Ra3Al5 (P63/mmc), (0001) surface | r²SCAN | work function Φ: 2.2 eV
Tl5Ag4Te4 (C2/m) | r2SCAN+rVV10 | theoretical density: 8.74 g/cm3 | E<sub>hull</sub> (compound itself excluded from the hull): 82 meV atom⁻¹ | atomization energy per atom: 2.82 eV atom⁻¹ | electronic DOS g(E<sub>F</sub>): 0.17 per eV per atom
Sc<sub>4</sub>AgS<sub>2</sub> (Cmcm, No. 63) | r²SCAN | heat of formation: -1.3 eV atom⁻¹
SrZrO<sub>3</sub> (Pnma, No. 62) | r2SCAN+rVV10 | theoretical density: 5.47 g/cm3 | E<sub>hull</sub> (compound itself excluded from the hull): -41 meV atom⁻¹ | atomization energy per atom: 6.95 eV atom⁻¹ [experiment: density = 5.52 g/cm³ (theoretical (X-ray) density, alternative report)]
TaNbC<sub>2</sub>(10-14) surface (R-3m, No. 166) | r²SCAN | r²SCAN adsorption energy of H: 0.03 eV
Zr2O(PO4)2 (Cmce) | a fit to the RPA's screening (on r2SCAN's bands) | screening wave vector: 1.35 Å⁻¹
NbO(310) surface (Pm-3m, No. 221) | r²SCAN | work function Φ: 3.3 eV
V<sub>6</sub>MnSi(321) surface (Pm-3, No. 200) | r²SCAN | surface energy σ: 2.7 J/m²
SrCa3Sn4O12 (Pm) | r2SCAN+U, scaled to measurement | Mn²⁺ luminescence energy from r2SCAN+U: 2.00 eV
Re<sub>3</sub>Pd (P6<sub>3</sub>/mmc, No. 194) | r²SCAN | net magnetization: 0.0 Bohr magnetons per atom
orthorhombic SrBi<sub>2</sub>Ta<sub>2</sub>O<sub>9</sub>(100) surface (Cmc2<sub>1</sub>, No. 36) | r²SCAN | ionization potential: 7.7 eV
PtTe5 (P-3m1) | r2SCAN+rVV10 | rigidity modulus: 24 GPa | E: 59 GPa
CuAs<sub>2</sub>O<sub>6</sub>(001) surface (C2/m, No. 12) | r2SCAN+U+rVV10 | surface energy σ: 0.9 J/m²
Nb<sub>3</sub>Te<sub>4</sub> (P6<sub>3</sub>/m, No. 176) | LDA | weighted surface energy of the Wulff shape: 0.752 J/m² | dominant facet family's share of the equilibrium crystal shape (ECS) area: 48 % | Wulff shape flatness: 1 | degree of elongation of the equilibrium particle shape: 1.34 | sphericity Ψ of the equilibrium particle shape: 0.94 | formation energy ΔE<sub>f</sub> for a 5 nm crystallite: -0.349 eV atom⁻¹
AgZnB<sub>4</sub>C<sub>16</sub>N<sub>16</sub>(100) surface (C2/m, No. 12) | r2SCAN+rVV10 | surface energy σ: 0.3 J/m²
ScGe (Cmcm, No. 63) | r2SCAN+rVV10 | net magnetization: 0.0 Bohr magnetons per atom
K<sub>3</sub>InP<sub>2</sub> (Ibam, No. 72) | DD-r2SCANH with spin-orbit coupling | DD-r2SCANH minimum direct gap minus fundamental gap: 0.02 eV
SrSn<sub>3</sub> (R-3m, No. 166) | r2SCAN+rVV10 | theoretical density: 6.42 g/cm3 | E<sub>hull</sub> (compound itself excluded from the hull): 33 meV atom⁻¹ | atomization energy per atom: 3.52 eV atom⁻¹ | electronic DOS g(E<sub>F</sub>): 0.46 per eV per atom
Mg<sub>2</sub>Pd<sub>3</sub>Sb (P-3m1, No. 164) | r²SCAN | theoretical density: 8.18 g/cm3 | E<sub>hull</sub> (compound itself excluded from the hull): 15 meV atom⁻¹ | atomization energy per atom: 3.70 eV atom⁻¹ | electronic DOS g(E<sub>F</sub>): 0.34 per eV per atom
Na3GeTe3 (P21/c) | r²SCAN | ε<sub>∞</sub> (r2SCAN): 5.97
Nd2Mn4Ir13 (R3m), (11-20) surface | r²SCAN | surface energy σ: 2.1 J/m²
TiSn<sub>3</sub>O<sub>8</sub> (Immm, No. 71) | r²SCAN | net magnetization: 0.0 Bohr magnetons per atom
HfSnO<sub>4</sub> (Cmmm, No. 65) | r2SCAN, of the electrons alone, at long wavelengths | birefringence δ: 0.131 | index of refraction: 2.044
Ti2Mn4Al3 (P-3m1), (01-11) surface | r²SCAN | surface energy σ: 1.8 J/m²